{"formula": "BiLi6KO6", "sg": "#166", "case": "silicon on the bismuth site, 1 in every 4 substituted", "xc": "HSE06", "remark": "doubtful: it includes the strain energy of another functional's geometry", "energy of substitution [eV]": -2.28}
{"formula": "ZnVO3", "sg": "P-1", "case": "(001) surface, 15.0 Å film", "xc": "r2SCAN", "surface formation energy [J/m^2]": 0.56}
{"formula": "Ba4SO3", "sg": "#215", "xc": "AM05", "ΔE_f [eV per atom]": -2.39}
{"formula": "ZnPt2Si2", "sg": "#12", "xc": "PET-OMat-S (machine-learned potential)", "ΔE_f [eV per atom]": -0.51}
{"formula": "MnRb2I6 (111)", "sg": "#225", "case": "slab thickness = 19.2 Å", "xc": "r2SCAN", "net magnetic moment μ [μB per atom]": 0.33}
{"formula": "Sr4Ni8GaSiGe2", "sg": "Pm", "xc": "PET-OMat-S (machine-learned potential)", "B_0 [GPa]": 61}
{"formula": "Rh3MgB", "sg": "#221", "case": "neutral boron interstitial, relative to the pure elements, supercell of 35 atoms", "xc": "PBEsol", "ΔE_f [eV]": -0.66}
{"formula": "AlV4C2P", "sg": "#187", "case": "silicon on the carbon site, 1 in every 8 substituted", "xc": "rev-vdW-DF2", "near-Fermi-level density of states (DOS, window half-width ≈ 0.4 eV) [states/eV per atom]": 0.551}
{"formula": "PbAlTi6", "sg": "#164", "xc": "optB88-vdW", "near-Fermi-level density of states (DOS, window half-width ≈ 0.4 eV) [states/eV per atom]": 1.170}
{"formula": "SnCuAg2Se4 (100)", "sg": "#82", "case": "slab thickness = 14.7 Å", "xc": "HSE06", "theoretical energy band gap [eV]": 0.00}
{"formula": "SnZrHf2S8", "sg": "#12", "case": "two-dimensional crystal, layer number N = 1", "xc": "BEEF-vdW", "ionization energy [eV]": 6.89}
{"formula": "A15 Zr3Au", "sg": "Pm-3n", "case": "In substituting for Au, 1 in 8", "xc": "PBEsol", "near-Fermi-level density of states (DOS, window half-width ≈ 0.4 eV) [states/eV per atom]": 0.989}
{"formula": "Ba2CoN2", "sg": "I4/mmm", "case": "(001) surface, 19.0 Å film", "xc": "LDA", "surface formation energy [J/m^2]": 0.55}
{"formula": "SnTiZr2", "sg": "#123", "xc": "rMS-RPBEl", "near-Fermi-level density of states (DOS, window half-width ≈ 0.4 eV) [states/eV per atom]": 1.260}
{"formula": "B8 magnesium telluride (11-20)", "case": "slab thickness = 10.5 Å", "xc": "revTPSS", "remark": "doubtful: it includes the strain energy of another functional's geometry", "surface formation energy [J/m^2]": 0.51}
{"formula": "VMoNb2S8", "sg": "#187", "case": "bromine on the sulfur site (site 2 of 4), 1 in every 24 substituted", "xc": "PBEsol+DMFT", "largest paramagnetic-state d-shell local moment at long times [Bohr magnetons]": 0.587, "largest instantaneous d-electron local moment [Bohr magnetons]": 1.843}
{"formula": "L12 AgPt3", "sg": "#221", "case": "iron on the silver site, 1 in every 8 substituted", "xc": "BLYP", "remark": "doubtful: it includes the strain energy of another functional's geometry", "energy of substitution [eV]": -0.86}
{"formula": "SnPd2Pt2 (100)", "sg": "#12", "case": "slab thickness = 9.4 Å", "xc": "HSE06", "theoretical energy band gap [eV]": 0.00}
{"formula": "RuSc2GeSi (010)", "sg": "#12", "case": "slab thickness = 4.0 Å", "xc": "HSE06", "remark": "doubtful: it includes the strain energy of another functional's geometry", "surface formation energy [J/m^2]": 2.05}
{"formula": "PdPt4Fe5 (110)", "sg": "#123", "case": "slab thickness = 7.6 Å", "xc": "HSE06", "remark": "doubtful: the cells may be in different spin or electronic states, so their differences needn't come from the stated change", "work function Φ [eV]": 4.71}
{"formula": "NbSc2B6", "sg": "#191", "case": "neutral niobium antisite on the scandium site, relative to the pure elements, supercell of 27 atoms", "xc": "TPSS", "remark": "doubtful: it includes the strain energy of another functional's geometry", "ΔE_f [eV]": -0.06}
{"formula": "NiMnP", "sg": "#129", "xc": "r2SCAN", "net magnetic moment μ [μB per atom]": 1.27}
{"formula": "GaFe5", "sg": "#12", "xc": "MACE-MPA-0 (machine-learned potential)", "B_0 [GPa]": 181}
{"formula": "CuBaSi", "sg": "#187", "case": "palladium on the copper site, 1 in every 12 substituted", "xc": "r2SCAN", "unit-cell parameter a [angstrom]": 4.161, "c [angstrom]": 5.037, "average of the 3 shortest interatomic distances from the doping site [angstrom]": 2.446, "lattice volume change on a per-atom basis [%]": 0.266}